Calculated properties

the initial complex formed between Al(CH3)(NH2)Cl and NH3 in the gas phase before protolytic cleavage to Al(NH2)2Cl and CH4 (S = 0) was studied in ωB97X-D3(BJ), where its scissile Al–C bond distance equals 1.95 Å, its Mayer bond order of the reaction's scissile Al–C bond equals 1.09, its scissile H–N bond distance equals 1.02 Å, its Mayer bond order of the reaction's scissile H–N bond equals 0.96, its Al-N bond distance (bond that forms during the reaction) equals 2.05 Å and its bond order (Mayer) of the Al–N bond formed on going from reactants to products equals 0.53.